Relaxed structures from a DFT study of interstitial H at the Zn core of the 30° Shockley partial in ZnTe (F-43m)

They can include metastable forms and reference structures, such as a clean host or a free molecule. Learned potentials proposed many of the starting structures, and made any amorphous part.

The defect in the perfect supercell (HTe288Zn288, charge -1), relaxed in r2SCAN:
577
Lattice="22.469 -21.184 0 22.469 21.184 0 0 0 17.2967" pbc="T T T"
Zn 27.456 -14.134 -0.002
Te 27.446 -11.491 -0.001
Zn 29.944 -10.615 -0.002
Te 29.889 -7.979 0.013
Te 34.95 -1.052 0.003
Te 24.969 6.177 -0.002
Zn 19.974 7.064 -0.001
Te 12.486 9.713 0
Te 19.975 9.709 0
Zn 22.469 10.593 -0.001
Te 15.052 13.197 0.084
Te 33.716 -7.933 2.145
Te 38.693 -0.87 2.143
Zn 33.761 -0.011 2.065
Zn 21.218 -17.657 2.159
Te 21.219 -15.007 2.16
Te 28.713 -15.006 2.16
Zn 16.226 -14.125 2.159
Zn 23.714 -14.126 2.16
Te 16.227 -11.475 2.16
Te 23.712 -11.478 2.161
Te 31.211 -11.476 2.16
Zn 11.236 -10.592 2.159
Zn 18.723 -10.594 2.16
Zn 26.21 -10.595 2.162
Zn 33.708 -10.568 2.163
Te 11.236 -7.943 2.159
Te 18.722 -7.945 2.16
Te 26.193 -7.948 2.168
Zn 13.731 -7.061 2.159
Zn 21.219 -7.063 2.16
Zn 28.688 -7.062 2.175
Zn 36.259 -7.087 2.235
Te 6.246 -4.412 2.159
Te 13.733 -4.413 2.159
Te 21.22 -4.415 2.16
Te 28.698 -4.414 2.167
Te 36.265 -4.437 2.249
Zn 8.741 -3.529 2.159
Zn 16.229 -3.53 2.159
Zn 23.719 -3.533 2.159
Zn 31.196 -3.512 2.173
Zn 38.728 -3.512 2.162
Te 1.252 -0.883 2.159
Te 8.741 -0.882 2.16
Te 16.23 -0.883 2.16
Te 23.721 -0.884 2.16
Te 31.226 -0.869 2.159
Zn 3.746 0 2.16
Zn 11.237 0.002 2.16
Zn 18.728 -0.001 2.159
Zn 26.222 -0.004 2.158
Zn 41.184 -0.003 2.155
Te 3.748 2.647 2.16
Te 11.238 2.648 2.16
Te 18.729 2.646 2.16
Te 26.219 2.646 2.159
Te 33.706 2.646 2.156
Te 41.194 2.648 2.158
Zn 6.244 3.531 2.16
Zn 13.735 3.534 2.16
Zn 21.225 3.53 2.16
Zn 28.719 3.526 2.155
Zn 36.198 3.526 2.151
Te 13.735 6.178 2.16
Te 21.224 6.177 2.161
Te 28.714 6.177 2.159
Te 36.201 6.179 2.159
Zn 8.743 7.065 2.16
Zn 16.237 7.054 2.167
Zn 23.721 7.061 2.16
Zn 31.21 7.06 2.158
Te 16.237 9.694 2.17
Te 23.721 9.708 2.16
Te 31.208 9.71 2.159
Zn 18.728 10.593 2.164
Zn 26.216 10.591 2.16
Te 18.743 13.24 2.171
Te 26.218 13.24 2.159
Zn 21.232 14.121 2.167
Zn 28.712 14.123 2.159
Te 21.23 16.77 2.159
Zn 23.721 17.652 2.159
Te 22.47 -18.537 4.321
Zn 24.965 -17.654 4.322
Te 17.474 -15.008 4.321
Te 24.967 -15.006 4.322
Zn 19.969 -14.127 4.322
Zn 27.464 -14.121 4.322
Te 12.483 -11.474 4.322
Te 19.969 -11.477 4.322
Te 27.464 -11.474 4.322
Zn 14.979 -10.593 4.322
Zn 22.466 -10.595 4.323
Zn 29.964 -10.588 4.32
Te 14.978 -7.944 4.322
Te 22.46 -7.947 4.325
Te 29.962 -7.942 4.323
Zn 9.987 -7.06 4.321
Zn 17.474 -7.062 4.322
Zn 24.955 -7.062 4.329
Zn 32.472 -7.071 4.304
Te 9.99 -4.412 4.321
Te 17.476 -4.414 4.322
Te 24.958 -4.414 4.325
Te 32.459 -4.416 4.317
Te 39.965 -4.418 4.327
Zn 4.997 -3.53 4.322
Zn 12.485 -3.529 4.321
Zn 19.974 -3.532 4.322
Zn 27.457 -3.531 4.324
Zn 34.95 -3.512 4.334
Te 4.997 -0.882 4.322
Te 12.486 -0.882 4.322
Te 19.975 -0.884 4.322
Te 27.467 -0.882 4.322
Te 34.944 -0.869 4.305
Te 42.443 -0.885 4.318
Zn 7.492 0.002 4.322
Zn 14.983 0.002 4.322
Zn 22.474 -0.002 4.321
Zn 29.971 -0.002 4.311
Zn 37.446 -0.016 4.313
Te 7.493 2.649 4.322
Te 14.983 2.647 4.323
Te 22.473 2.646 4.322
Te 29.961 2.649 4.321
Te 37.447 2.642 4.317
Zn 9.99 3.534 4.323
Zn 17.482 3.526 4.324
Zn 24.971 3.529 4.32
Zn 32.462 3.526 4.313
Zn 39.94 3.524 4.319
Te 9.99 6.179 4.323
Te 17.484 6.17 4.329
Te 24.969 6.177 4.322
Te 32.456 6.179 4.321
Zn 12.488 7.066 4.322
Zn 19.978 7.061 4.325
Zn 27.466 7.06 4.32
Zn 34.952 7.059 4.32
Te 12.488 9.708 4.322
Te 19.979 9.707 4.326
Te 27.465 9.709 4.321
Zn 14.994 10.569 4.341
Zn 22.473 10.59 4.324
Zn 29.96 10.593 4.321
Te 22.481 13.238 4.328
Te 29.961 13.242 4.321
Zn 17.487 14.117 4.335
Zn 24.973 14.122 4.324
Te 24.973 16.771 4.321
Zn 19.984 17.649 4.326
Zn 22.467 21.181 4.321
Te 15.007 13.204 4.397
Zn 21.218 -17.657 6.483
Te 21.221 -15.007 6.484
Te 28.714 -15.003 6.484
Zn 16.226 -14.127 6.483
Zn 23.717 -14.124 6.484
Te 16.226 -11.476 6.484
Te 23.718 -11.476 6.484
Te 31.212 -11.471 6.484
Zn 11.235 -10.592 6.483
Zn 18.722 -10.595 6.484
Zn 26.216 -10.591 6.484
Te 11.235 -7.943 6.484
Te 18.719 -7.946 6.485
Te 26.215 -7.944 6.485
Te 33.708 -7.942 6.483
Zn 13.731 -7.061 6.483
Zn 21.215 -7.062 6.486
Zn 28.718 -7.061 6.485
Zn 36.211 -7.065 6.528
Te 6.248 -4.413 6.483
Te 13.732 -4.413 6.484
Te 21.218 -4.415 6.485
Te 28.712 -4.413 6.482
Te 36.206 -4.416 6.485
Zn 8.742 -3.529 6.483
Zn 16.229 -3.53 6.484
Zn 23.715 -3.53 6.486
Zn 31.215 -3.533 6.478
Zn 38.703 -3.538 6.484
Te 1.252 -0.883 6.483
Te 8.742 -0.881 6.484
Te 16.231 -0.883 6.484
Te 23.719 -0.883 6.484
Te 31.211 -0.883 6.479
Te 38.698 -0.887 6.481
Zn 3.746 0.001 6.484
Zn 11.238 0.003 6.484
Zn 18.729 -0.002 6.485
Zn 26.219 -0.001 6.481
Zn 33.713 -0.003 6.473
Zn 41.191 -0.007 6.482
Te 3.748 2.649 6.484
Te 11.239 2.649 6.485
Te 18.73 2.644 6.487
Te 26.216 2.648 6.484
Te 33.703 2.65 6.481
Te 41.193 2.645 6.482
Zn 6.244 3.534 6.484
Zn 13.736 3.534 6.485
Zn 21.226 3.529 6.485
Zn 28.715 3.53 6.481
Zn 36.202 3.524 6.479
Te 13.736 6.178 6.486
Te 21.227 6.176 6.487
Te 28.712 6.18 6.483
Te 36.2 6.177 6.482
Zn 8.743 7.068 6.485
Zn 16.237 7.051 6.494
Zn 23.722 7.059 6.485
Zn 31.209 7.063 6.48
Te 16.241 9.692 6.501
Te 23.723 9.707 6.486
Te 31.208 9.712 6.483
Zn 11.246 10.597 6.487
Zn 18.732 10.589 6.491
Zn 26.218 10.591 6.484
Te 18.739 13.235 6.496
Te 26.221 13.239 6.487
Zn 21.23 14.119 6.491
Zn 28.714 14.123 6.485
Te 21.234 16.768 6.487
Zn 23.724 17.652 6.485
Te 22.47 -18.538 8.645
Zn 24.966 -17.654 8.646
Te 17.475 -15.008 8.645
Te 24.968 -15.005 8.646
Zn 19.971 -14.126 8.645
Zn 27.465 -14.12 8.646
Te 12.482 -11.474 8.645
Te 19.971 -11.476 8.646
Te 27.465 -11.473 8.646
Zn 14.978 -10.593 8.645
Zn 22.468 -10.594 8.646
Zn 29.965 -10.588 8.647
Te 14.977 -7.944 8.646
Te 22.465 -7.945 8.645
Te 29.963 -7.941 8.648
Zn 9.989 -7.06 8.646
Zn 17.473 -7.062 8.646
Zn 24.963 -7.061 8.643
Zn 32.469 -7.061 8.649
Te 9.99 -4.412 8.646
Te 17.474 -4.414 8.646
Te 24.965 -4.413 8.645
Te 32.459 -4.412 8.642
Te 39.951 -4.419 8.646
Zn 5.001 -3.529 8.645
Zn 12.485 -3.529 8.646
Zn 19.971 -3.532 8.646
Zn 27.466 -3.531 8.643
Zn 34.964 -3.536 8.641
Te 4.998 -0.881 8.645
Te 12.486 -0.882 8.646
Te 19.976 -0.885 8.647
Te 27.464 -0.882 8.644
Te 34.95 -0.882 8.642
Te 42.444 -0.886 8.645
Zn 7.493 0.003 8.646
Zn 14.983 0.001 8.646
Zn 22.474 0 8.647
Zn 29.966 -0.004 8.642
Zn 37.448 -0.008 8.645
Te 14.984 2.647 8.647
Te 22.473 2.647 8.648
Te 29.96 2.648 8.643
Te 37.448 2.645 8.644
Te 7.494 2.651 8.646
Zn 9.991 3.537 8.647
Zn 17.483 3.528 8.65
Zn 24.971 3.529 8.647
Zn 32.456 3.536 8.639
Zn 39.943 3.524 8.645
Te 9.991 6.182 8.647
Te 24.97 6.177 8.648
Te 32.454 6.185 8.643
Zn 12.49 7.07 8.648
Zn 19.978 7.06 8.649
Zn 27.466 7.061 8.646
Zn 34.953 7.06 8.644
Te 27.466 9.709 8.647
Zn 22.474 10.59 8.649
Zn 29.961 10.592 8.646
Te 29.963 13.241 8.647
Zn 24.969 14.121 8.649
Te 24.978 16.769 8.644
Zn 19.973 17.648 8.645
Zn 22.468 21.181 8.645
Te 17.484 6.171 8.655
Te 12.489 9.713 8.651
Te 19.981 9.705 8.652
Zn 14.992 10.596 8.658
Te 14.985 13.238 8.685
Te 22.477 13.237 8.654
Zn 17.48 14.113 8.658
Zn 21.219 -17.657 10.808
Te 21.221 -15.007 10.807
Te 28.714 -15.003 10.808
Zn 16.227 -14.124 10.807
Zn 23.717 -14.124 10.808
Te 16.227 -11.474 10.807
Te 23.716 -11.476 10.807
Te 31.211 -11.471 10.809
Zn 11.235 -10.592 10.808
Zn 18.723 -10.593 10.807
Zn 26.215 -10.592 10.808
Zn 33.711 -10.581 10.82
Te 11.236 -7.943 10.808
Te 18.721 -7.945 10.807
Te 26.206 -7.945 10.805
Te 33.726 -7.938 10.802
Zn 13.731 -7.061 10.809
Zn 21.218 -7.062 10.806
Zn 28.704 -7.06 10.803
Te 6.247 -4.412 10.808
Te 13.732 -4.413 10.809
Te 21.219 -4.415 10.807
Te 28.71 -4.412 10.804
Te 36.209 -4.43 10.781
Zn 8.742 -3.529 10.808
Zn 16.229 -3.53 10.809
Zn 23.716 -3.531 10.805
Zn 31.214 -3.53 10.806
Zn 38.697 -3.535 10.814
Te 1.253 -0.883 10.807
Te 8.742 -0.881 10.808
Te 16.23 -0.883 10.809
Te 23.721 -0.883 10.808
Te 31.21 -0.879 10.804
Te 38.698 -0.884 10.806
Zn 3.747 0.001 10.807
Zn 11.238 0.003 10.808
Zn 18.729 -0.002 10.81
Zn 26.221 -0.002 10.809
Zn 33.707 0.015 10.803
Zn 41.192 -0.006 10.809
Te 3.748 2.649 10.807
Te 11.239 2.649 10.808
Te 18.73 2.644 10.811
Te 26.218 2.647 10.808
Te 41.194 2.646 10.808
Te 33.701 2.663 10.801
Zn 6.244 3.534 10.808
Zn 13.736 3.534 10.808
Zn 21.226 3.53 10.81
Zn 28.717 3.529 10.807
Zn 36.203 3.528 10.808
Te 13.737 6.178 10.808
Te 21.226 6.177 10.812
Te 28.713 6.179 10.808
Te 36.2 6.18 10.806
Zn 8.743 7.068 10.81
Zn 16.233 7.07 10.814
Zn 23.722 7.06 10.81
Zn 31.21 7.06 10.81
Te 16.233 9.709 10.818
Te 23.722 9.707 10.812
Te 31.209 9.71 10.809
Zn 18.723 10.597 10.809
Zn 26.217 10.591 10.81
Te 18.721 13.239 10.823
Te 26.22 13.239 10.81
Zn 21.212 14.118 10.813
Zn 28.714 14.123 10.809
Te 21.238 16.767 10.8
Zn 23.726 17.652 10.804
Zn 36.266 -7.1 10.909
Zn 32.446 -7.059 12.937
Te 39.978 -4.431 12.949
Zn 34.945 -3.483 12.894
Te 22.471 -18.537 12.969
Zn 24.966 -17.654 12.969
Te 17.475 -15.004 12.969
Te 24.966 -15.006 12.97
Zn 19.971 -14.125 12.969
Zn 27.463 -14.122 12.97
Te 12.483 -11.474 12.97
Te 19.97 -11.476 12.969
Te 27.461 -11.475 12.97
Zn 14.979 -10.593 12.97
Zn 22.467 -10.594 12.969
Zn 29.961 -10.589 12.971
Te 14.979 -7.944 12.97
Te 22.462 -7.946 12.969
Te 29.944 -7.942 12.963
Zn 9.988 -7.06 12.97
Zn 17.475 -7.062 12.97
Zn 24.959 -7.063 12.967
Te 9.99 -4.412 12.97
Te 17.477 -4.414 12.97
Te 24.959 -4.415 12.966
Te 32.46 -4.408 12.962
Zn 4.996 -3.53 12.97
Zn 12.485 -3.528 12.97
Zn 19.974 -3.532 12.971
Zn 27.457 -3.533 12.964
Te 4.997 -0.882 12.969
Te 12.486 -0.881 12.97
Te 19.976 -0.885 12.971
Te 27.468 -0.884 12.969
Te 42.446 -0.884 12.97
Te 34.939 -0.843 12.966
Zn 7.492 0.002 12.97
Zn 14.983 0.003 12.971
Zn 22.474 -0.002 12.971
Zn 29.972 -0.001 12.975
Zn 37.448 -0.008 12.972
Te 7.493 2.648 12.97
Te 14.983 2.649 12.971
Te 22.474 2.646 12.972
Te 29.962 2.65 12.968
Te 37.448 2.65 12.97
Zn 9.99 3.535 12.97
Zn 17.481 3.532 12.972
Zn 24.972 3.528 12.972
Zn 32.465 3.524 12.979
Zn 39.941 3.528 12.969
Te 9.992 6.18 12.97
Te 17.481 6.175 12.973
Te 24.97 6.177 12.972
Te 32.457 6.177 12.971
Zn 12.491 7.074 12.968
Zn 19.975 7.066 12.973
Zn 27.466 7.059 12.972
Zn 34.953 7.059 12.971
Te 12.507 9.711 12.965
Te 19.974 9.71 12.975
Te 27.465 9.708 12.972
Zn 22.467 10.591 12.972
Zn 29.961 10.592 12.971
Zn 14.997 10.696 12.954
Te 22.476 13.239 12.971
Te 29.962 13.241 12.971
Zn 17.377 14.082 12.962
Zn 24.968 14.122 12.97
Te 24.972 16.77 12.97
Zn 19.984 17.646 12.957
Zn 22.467 21.181 12.969
Te 14.902 13.287 13.128
Te 36.29 -4.29 14.984
Zn 21.224 -17.65 15.131
Te 21.222 -15.002 15.132
Te 28.707 -15.012 15.132
Zn 16.226 -14.125 15.133
Zn 23.717 -14.123 15.132
Te 16.227 -11.475 15.132
Te 23.713 -11.476 15.132
Te 31.199 -11.489 15.133
Zn 11.236 -10.592 15.132
Zn 18.723 -10.594 15.132
Zn 26.211 -10.594 15.132
Te 33.599 -7.988 15.113
Te 11.236 -7.943 15.132
Te 18.722 -7.945 15.132
Te 26.201 -7.947 15.129
Zn 13.732 -7.061 15.132
Zn 21.219 -7.063 15.132
Zn 28.701 -7.065 15.131
Te 6.246 -4.413 15.132
Te 13.733 -4.412 15.132
Te 21.221 -4.415 15.133
Te 28.699 -4.416 15.123
Zn 8.741 -3.529 15.132
Zn 16.23 -3.53 15.132
Zn 23.719 -3.533 15.132
Zn 31.194 -3.511 15.109
Zn 38.774 -3.485 15.1
Te 1.251 -0.884 15.131
Te 8.741 -0.881 15.132
Te 16.231 -0.882 15.133
Te 23.721 -0.885 15.132
Te 31.226 -0.869 15.128
Te 38.708 -0.846 15.142
Zn 3.744 -0.003 15.131
Zn 11.237 0.004 15.132
Zn 18.729 0 15.133
Zn 26.222 -0.004 15.132
Zn 41.195 0.014 15.131
Te 3.745 2.645 15.132
Te 11.238 2.65 15.132
Te 18.729 2.646 15.133
Te 26.219 2.646 15.133
Te 33.708 2.639 15.135
Te 41.2 2.661 15.131
Zn 6.241 3.527 15.131
Zn 13.735 3.538 15.133
Zn 21.225 3.531 15.133
Zn 28.719 3.526 15.134
Zn 36.197 3.526 15.138
Te 13.735 6.181 15.132
Te 21.224 6.178 15.134
Te 28.714 6.177 15.133
Te 36.2 6.179 15.131
Zn 8.735 7.055 15.131
Zn 16.233 7.072 15.131
Zn 23.72 7.061 15.134
Zn 31.211 7.061 15.132
Te 16.228 9.709 15.116
Te 23.72 9.709 15.134
Te 31.209 9.711 15.132
Zn 11.239 10.566 15.119
Zn 18.717 10.6 15.139
Zn 26.215 10.591 15.133
Te 18.727 13.243 15.115
Te 26.218 13.24 15.133
Zn 21.215 14.12 15.129
Zn 28.712 14.123 15.133
Te 21.228 16.77 15.129
Zn 23.718 17.651 15.132
Zn 33.765 -0.024 15.223
Zn 35.805 -6.75 15.824
H 35.001 -6.128 17.209
Te 22.469 -18.539 17.294
Zn 24.963 -17.659 17.294
Te 17.474 -15.008 17.294
Te 24.96 -15.012 17.295
Zn 19.968 -14.126 17.294
Te 12.483 -11.474 17.294
Te 19.97 -11.477 17.294
Zn 14.979 -10.593 17.294
Zn 22.466 -10.595 17.295
Te 14.979 -7.944 17.294
Te 22.464 -7.947 17.295
Zn 9.988 -7.06 17.294
Zn 17.475 -7.062 17.294
Zn 24.962 -7.064 17.295
Zn 32.373 -7.086 17.283
Te 9.989 -4.412 17.294
Te 17.477 -4.414 17.294
Te 24.964 -4.416 17.294
Te 32.346 -4.436 17.288
Zn 34.97 -4.42 17.266
Te 39.954 -4.41 17.288
Zn 4.995 -3.53 17.294
Zn 12.485 -3.529 17.294
Zn 19.974 -3.532 17.294
Zn 27.466 -3.534 17.293
Te 4.996 -0.882 17.294
Te 12.486 -0.881 17.294
Te 19.976 -0.884 17.295
Te 27.467 -0.885 17.293
Te 42.445 -0.881 17.292
Zn 7.492 0.001 17.294
Zn 14.983 0.003 17.294
Zn 22.475 -0.001 17.294
Zn 29.973 -0.013 17.292
Zn 37.342 -0.026 17.289
Te 7.493 2.648 17.294
Te 14.983 2.648 17.295
Te 22.473 2.646 17.295
Te 29.966 2.644 17.293
Te 37.445 2.637 17.293
Zn 9.99 3.534 17.295
Zn 17.48 3.533 17.295
Zn 24.972 3.528 17.294
Zn 32.467 3.528 17.292
Zn 39.933 3.522 17.293
Te 9.99 6.179 17.294
Te 17.479 6.177 17.295
Te 32.456 6.18 17.293
Zn 12.488 7.071 17.294
Zn 27.466 7.06 17.294
Zn 34.953 7.059 17.294
Te 27.465 9.709 17.295
Zn 14.996 10.566 17.29
Zn 29.96 10.592 17.294
Te 22.472 13.241 17.294
Te 29.962 13.241 17.294
Zn 17.514 14.123 17.29
Zn 24.965 14.122 17.294
Te 24.971 16.77 17.294
Zn 19.974 17.652 17.291
Zn 22.467 21.18 17.294
